DFT results

Compound, Space group, System, Functional, Remark, Theoretical band gap [eV], experimental value
rock-salt LaSb, Fm3̄m, -, PBE+D3, -, 0.0, "band gap 0 eV (NaCl type, a metal, no gap)"
PbNb₂O₆, R3, under biaxial strain of +1% in the (0001) plane, PBE, -, 2.6, -
rutile-type ZrO2, P42/mnm, -, GW (G0W0 from PBEsol), -, 5.1, ZrO2 (phase not stated): band gap 5.8 eV (gate oxide)
cubic BaF₂, -, -, HSE06@PBE, -, 8.7, band gap 10.6 eV
Ni3Cu3Sn2, Pm, +2% uniaxial strain along [100], PBEsol, -, 0.0, -
Ge₃N₄, P31c, under biaxial strain of +2% in the (0001) plane, HSE06@PBE, -, 3.2, -
Ca₃Cd₈, Im3̄m, -, LDA, -, 0.0, -
LiAlHf₂O₆, P4/mmm, -, PBE, -, 0.0, -
Cd₄S₂SeTe, Cm, -1.5% [010] uniaxial strain, HSE06@PBE, -, 1.1, -
hexagonal close-packed Zn, -, external pressure of 2 GPa, PBEsol, -, 0.0, "Zn (P63/mmc) at ambient pressure: band gap 0 eV (a metal, no gap)"
SiO₂, P6₂22, under biaxial strain of +2% in the (0001) plane, HSE06@PBE, -, 7.4, "unstrained SiO2 (quartz, P3121): band gap 9.0 eV (approximate)"
SrCaHf2O6, Fm-3m, on the lattice of SrCaTi2O6, HSE03, -, 5.3, -
rutile SnO₂, -, -, LDA, -, 0.9, "band gap 3.6 eV (rutile, direct, low temperature)"
SiGe₃, P3m1, under biaxial strain of +0.75% in the (0001) plane, PBE, doubtful: the gap is so narrow that the bands may be crossed or inverted, 0.1, -
InGaAlP₃, Cm, -1% [010] uniaxial strain, PBE+D3(BJ), -, 1.5, -
Sr₄Bi₂PN, Amm2, -, r²SCAN, -, 0.0, -